r²SCAN gives Pb$_{4}$InTe$_{5}$ (I4/mmm) a heat of formation of -0.47 eV per atom.
r²SCAN predicts that Hf$_{4}$CN$_{3}$ (R-3m) has a ρ(300 K) of 16.1 μΩ-cm.
r²SCAN gives niobium(III) oxide (C2/c) a bulk modulus K of 232 GPa.
r2SCAN+rVV10 gives TeSO4 (Cc) a mean atomic volume of 14.4 Å3/atom.
rev-vdW-DF2 gives BaZnF4 (Cmc21) a D$_{calc}$ of 5.14 g/cc and an energy relative to the most stable decomposition products of 2 meV atom⁻¹.
strained cells' levels (r2SCAN, without spin-orbit coupling) gives AgCuAl2S4 (I-4) (temperature: 600, bands: hse06, carriers: holes, doping: 19) a hole deformation potential of 0.3 eV.
HSE predicts that Nb2SbO6F (Imma) has a HSE06 Fermi surface complexity factor for electrons of 0.9, a minimum eigenvalue of the electron effective mass tensor at the HSE06 level of 0.50 m0, a HSE06 electron effective mass along the heaviest direction of 0.83 m0, a minimum vertical separation between the two lowest conduction bands near the CBM (HSE06) of 0.45 eV, an assured HSE06 conduction-band complexity factor of 0.9 and an assured electron DOS mass m$_{de}$ calculated with the HSE06 hybrid functional of 0.63 m0.
phonons alone in PBEsol, at 300 K, with spin-orbit coupling predicts that ZrSiTe (P4/nmm) has a resistivity due to phonon scattering at room temperature, calculated with spin-orbit interaction of 28.46 μΩ-cm and a conduction-electron mean free path at room temperature with spin-orbit effects included of 30.8 nm.
r2SCAN+rVV10 gives AgHg$_{2}$InSe$_{4}$(3 1 -3) (Cm) a surface energy σ of 0.35 J m-2.
r2SCAN+U predicts that Ti6VO12 (P1) has a theoretical direct gap E$_{g}$^dir of 0.59 eV.
r²SCAN gives SbO(PO4) (P212121) a lattice thermal conductivity κ$_{a}$ at room temperature from r2SCAN BTE calculations of 9.96 W/mK, a lattice contribution to the thermal conductivity along b at room temperature (Boltzmann transport, r2SCAN meta-GGA) of 4.30 W/mK, a lattice thermal conductivity κ$_{L}$ in the c direction at room temperature from the phonon BTE with the r2SCAN functional of 5.95 W/mK, a mean free path above which phonons carry half of the heat at room temperature (Boltzmann transport, r²SCAN) of 49.6 nm, a mean κ$_{lat}$ at room temperature with no phonon–isotope scattering (r2SCAN phonon BTE) of 6.77 W/mK and a four-phonon scattering fraction for heat-carrying modes at room temperature from the Boltzmann transport equation with r2SCAN of 11.9 %.
r²SCAN gives the (1 1 0) surface of eulytite (bismuth orthosilicate) a VBM depth below vacuum of 6.50 eV.
HSE predicts that orthorhombic perovskite strontium zirconate (Pnma) has a theoretical band-gap energy of 5.34 eV.
r2SCAN+U predicts that Cu$_{2}$WO$_{5}$ (C2/m) has a bulk modulus K of 64 GPa.
Meep, on r2SCAN predicts that Hf$_{2}$In$_{4}$C$_{5}$ (R-3m) has a 365 nm extinction ratio as a wire-grid polarizer of 23.0 dB and a WGP transmittance at 365 nm of 68 %.
r2SCAN+rVV10 gives SrSn$_{3}$Te$_{4}$ (R-3m) a magnetic moment per atom of 0.00 μB/atom.
r²SCAN gives La$_{6}$Ge$_{3}$N$_{2}$ (I4/mmm) a D$_{calc}$ of 5.97 g/cc, an energy relative to the most stable decomposition products of 37 meV atom⁻¹, an atomization energy per atom of 5.21 eV per atom and a total density of states (TDOS) at E$_{F}$ of 0.19 per eV per atom.
HSE predicts that BaSrMgO3 (C2/c) has a theoretical direct gap E$_{g}$^dir of 5.20 eV, a D$_{calc}$ of 4.99 g/cc and an energy relative to the most stable decomposition products of 63 meV atom⁻¹.
Boltzmann equation in the hybrid HSE06 predicts that MgGeP2 (I-42d) (temperature: 100) has an orientationally averaged κ$_{ph}$ at T = 100 K from the BTE with HSE06 force constants of 109.70 W/mK, a lattice thermal conductivity along the least conductive direction at 100 K (BTE, HSE06) of 105.36 W/mK, a ratio of largest to smallest principal lattice thermal conductivity at 100 K from the phonon Boltzmann equation at the HSE06 level of 1.12, a mean relative phonon linewidth at 100 K (BTE, HSE06) of 0.13 % and a relative coherence contribution to the lattice thermal conductivity at 100 K (BTE, HSE06) of 0.19 %.
r2SCANh gives Sr$_{2}$Ge$_{3}$O$_{8}$ (C2/m) a theoretical band-gap energy of 4.49 eV.
HSE06, on the structure from r2SCANh gives LiTaO$_{2}$ (P6$_{3}$/mmc) a HSE06 electronic dielectric constant of 7.16.
Boltzmann equation in r2SCAN gives BaHgO$_{2}$ (R-3m) a fraction of the phonon thermal conductivity carried by interband tunneling at room temperature (r2SCAN BTE) of 1.64 %, a lattice thermal conductivity anisotropy ratio κ$_{max}$/κ$_{min}$ at room temperature (BTE, r2SCAN) of 1.67, a lowest directional κ$_{L}$ at room temperature (r2SCAN, phonon BTE) of 5.91 W/mK, a mean relative phonon linewidth at room temperature (BTE, r2SCAN) of 3.51 % and a mean phonon thermal conductivity at room temperature calculated with the r2SCAN functional of 7.2 W/mK.
r2SCAN+rVV10 gives TaNb$_{4}$C$_{4}$(1 0 1) (C2/m) a workfunction of 3.85 eV.
r2SCAN+rVV10 gives ordered HgTe$_{0.75}$Se$_{0.25}$ (Pmn2$_{1}$) a D$_{calc}$ of 7.89 g/cc, an energy relative to the most stable decomposition products of 16 meV atom⁻¹, an atomization energy per atom of 1.82 eV per atom and a total density of states (TDOS) at E$_{F}$ of 0.00 per eV per atom.